Calculated properties

When V_Te^{0} (site 2 of 5) in Hg6SeTe5 (space group Pm, no. 6) (24-atom cell) is calculated with HSE06, the calculated maximum gap around the Fermi energy is 0.520 eV and the calculated electronic gap between occupied and empty levels is 0.520 eV.